First-principles data

According to r2SCAN, Fe$_5$PSi$_2$ (Cmcm) has an E$_{form}$ of -0.24 eV atom⁻¹.
At the PBE level, MgMn$_6$P$_4$ (P-6m2) shows an E$_{form}$ of -0.56 eV atom⁻¹.
According to r2SCAN, C$_3$GaTa$_4$ (P3m1) has an E$_{form}$ of -0.65 eV atom⁻¹.
At the r2SCAN level, Ta6Zn17 (P4/mmm) (no spin) shows an E$_{form}$ of -0.01 eV atom⁻¹.
At the HSE06 level, ILuO$_4$ (C2/m) shows an E$_{form}$ of -1.65 eV atom⁻¹.
According to r2SCAN, RbZn4InSb4 (I4) has an E$_{form}$ of -0.14 eV atom⁻¹.
At the PBEsol level, CaO$_6$Y$_2$Zr (R3) shows an E$_{form}$ of -3.49 eV atom⁻¹.
According to r2SCAN, CoCu$_2$MnS$_4$ (P-42$_1$m) has an E$_{form}$ of -0.54 eV atom⁻¹.